1. epsilon-FeSi-type NiSi, +2.4% uniaxial strain along [111], other dimensions held: DFT-PBEsol calculated band gap 0.00 eV [expt.: unstrained NiSi (Pnma): band gap = 0 eV (metallic, no gap)]
2. V10CuAg (C2/m): hybrid DFT (HSE06) volume 13.3 Å³ per atom
3. PdSrTe (No. 187): DFT (r2SCAN) volume 26.8 Å³ per atom
4. C₂F₂O₆Rb₅Tl (No. 6): SevenNet-l3i5 (machine-learned potential) volume 20.1 Å³ per atom